Simulation summary

* *CH3C(CH3)O + *O → *CH3C(CH2)O + *OH on Ru(0001): harmonic transition-state theory on r2SCAN+rVV10//rev-vdW-DF2 (remark: the same calculation in rev-vdW-DF2 missed its lab check on barriers; the barrier may be too low, as DFT didn't follow the whole path) log10 of the forward rate constant in s⁻¹ at 200 °C, per site at unit coverages 3.3, log10 of the forward rate constant in s⁻¹ at 300 °C, per site at unit coverages 5.1, log10 of the forward rate constant in s⁻¹ at 400 °C, per site at unit coverages 6.4, log10 of the site-normalized backward rate constant in s⁻¹ at unit coverages, 300 °C 5.3
* a-InGaZnO4 at a low density of 5.24 g/cm³, Zn atom (bonded to 4 O; 3.89 Å from the defect) at an O vacancy holding one H (charge +1; as H on metal; the missing O was bonded to 1 In, 1 Ga and 1 Zn; nearest metals Ga at 1.5 Å, Zn at 2.4 Å, In at 3.3 Å, Zn at 3.4 Å and Zn at 3.4 Å): LAK on r2SCAN geometries (remark: such values missed their lab check; a learned potential made the glass) ⁶⁷Zn quadrupolar coupling constant C_Q -22.4 MHz